DFT results

CaCoF₄ (001) surface [I4₁/a, No. 88], 10.9 Å film by PBEsol+DMFT -> largest screened d-shell local moment in the paramagnetic phase 2.935 Bohr magnetons, highest instantaneous on-site magnetic moment of the d electrons 2.946 Bohr magnetons